Calculated properties

We ran DFT-r2SCAN on the point defect Ga_Pt in NbPt2 intermetallic (Immm) (on 1 of 18 sublattice sites) and found that its lattice constant a is 2.812 Å, its lattice constant b is 3.979 Å, its lattice constant c is 8.490 Å, its mean distance from the doped site to its 12 nearest neighbours is 2.824 Å and its change in volume per atom is 0.089 %.

We ran r²SCAN+rVV10 on the point defect I_Te in 2H-tungsten ditelluride (on 1 of 16 sublattice sites) and found that its lattice constant a is 3.549 Å, its lattice constant c is 14.22 Å, its mean distance from the doped site to its 3 nearest neighbours is 2.786 Å and its change in volume per atom is 0.098 %.

When Rh substituting for Si (site 2 of 2) in SiSe2 (P21/c) (1 in 8) is calculated with r²SCAN+D3(BJ), the lattice constant a is 6.320 Å, the lattice constant b is 16.71 Å, the lattice constant c is 6.207 Å, the mean distance from the doped site to its 4 nearest neighbours is 2.406 Å and the change in volume per atom is -1.516 %.

We ran DFT-r2SCAN on PtAu11Sn12Sb12 (R3) and found that its lattice constant a is 13.68 Å and its lattice constant c is 16.87 Å.

We ran DFT-r2SCAN on the point defect Si_Al in alpha-yttrium trialuminide (on 1 of 18 sublattice sites) and found that its lattice constant a is 6.280 Å, its lattice constant c is 4.545 Å, its mean distance from the doped site to its 12 nearest neighbours is 3.005 Å and its change in volume per atom is -1.041 %.

We ran DFT-r2SCAN on the point defect Sn_Al in Rh3CuAl2 intermetallic (P4/mmm) (on 1 of 8 sublattice sites) and found that its lattice constant a is 2.998 Å, its lattice constant c is 8.890 Å, its mean distance from the doped site to its 14 nearest neighbours is 2.794 Å and its change in volume per atom is 2.259 %.

When Se substituting for Bi in YNiBi (I-4m2) (under +2% of biaxial strain in the (001) plane, 1 in 8) is calculated with DFT-PBEsol, the lattice constant a is 4.609 Å, the lattice constant c is 6.281 Å, the mean distance from the doped site to its 4 nearest neighbours is 2.796 Å and the change in volume per atom is -0.824 %.

When Ba2Al7Ge (P-4m2) is calculated with DFT-r2SCAN, the lattice constant a is 4.628 Å and the lattice constant c is 11.03 Å.

When Nb2AlC (P63/mmc) is measured, a = 3.1, c = 13.8 Å (MAX phase). We ran DFT-r2SCAN on Nb2AlC MAX phase and found that its lattice constant a is 3.103 Å and its lattice constant c is 13.95 Å.

When ordered HgSe0.125Te0.875 (P-42m) is calculated with DFT-r2SCAN, the lattice constant a is 6.536 Å and the lattice constant c is 13.01 Å.

When K substituting for Cs in Cs2Sb2Al2O7 (P-3m1) (1 in 6) is calculated with DFT-r2SCAN, the lattice constant a is 5.713 Å, the lattice constant c is 8.896 Å, the mean distance from the doped site to its 19 nearest neighbours is 3.526 Å and the change in volume per atom is -1.073 %.

We ran DFT-r2SCAN on the point defect Al_Si (site 1 of 4) in hafnium tungsten titanium silicide (HfW2TiSi4) (Pm) (on 1 of 16 sublattice sites) and found that its lattice constant a is 4.899 Å, its lattice constant b is 4.006 Å, its lattice constant c is 6.153 Å, its mean distance from the doped site to its 10 nearest neighbours is 2.664 Å and its change in volume per atom is 0.529 %.

We ran DFT-PBEsol on MgFePd6 intermetallic (P4/mmm) and found that its lattice constant a is 3.863 Å, its lattice constant c is 7.722 Å, its density is 10.36 g/cm³, its mean distance to the nearest neighbour is 2.696 Å and its mean distance from Mg to its 12 nearest neighbours is 2.762 Å.

We ran DFT-PBEsol on uranium diarsenide (Pnma) and found that its lattice constant a is 7.011 Å, its lattice constant b is 3.821 Å, its lattice constant c is 9.248 Å, its density is 10.40 g/cm³, its mean distance to the nearest neighbour is 2.764 Å and its shortest distance between two atoms is 2.580 Å.

When MgCo5Ga4 intermetallic (P4/mmm) is calculated with DFT-r2SCAN, the lattice constant a is 2.871 Å, the lattice constant c is 14.35 Å, the density is 8.390 g/cm³, the mean distance to the nearest neighbour is 2.450 Å and the shortest distance between two atoms is 2.402 Å.

We ran DFT-r2SCAN on RhZnSn intermetallic (F-43m) and found that its lattice constant a is 6.077 Å.